Computed values

When SiO2 in P3_121 (α-quartz prototype, biaxial tensile loading, εxx = εyy, σzz = 0, z ⊥ (0001)) is calculated with r²SCAN, the dilatation (V − V0)/V0 at ε_biaxial = 6.2% is 11.0 %, the dilatation (V − V0)/V0 at ε_biaxial = 6.5% is 11.2 %, the dilatation (V − V0)/V0 at ε_biaxial = 7% is 11.4 %, the dilatation (V − V0)/V0 at ε_biaxial = 8% is 12.0 %, the dilatation (V − V0)/V0 at ε_biaxial = 10% is 13.0 % and the dilatation (V − V0)/V0 at ε_biaxial = 12% is 13.6 %.

When Al in Fm-3m (relaxed (111)[11-2] shear, constant hydrostatic P = 8 GPa, stress and strain measured from the pressurized state) is calculated with r²SCAN (remark: past the first instability in r2SCAN), the ΔV/V0 at shear strain γ = 17.5% is 1.1 %, the ΔV/V0 at shear strain γ = 21% is 1.4 % and the ΔV/V0 at shear strain γ = 24.5% is 1.6 %.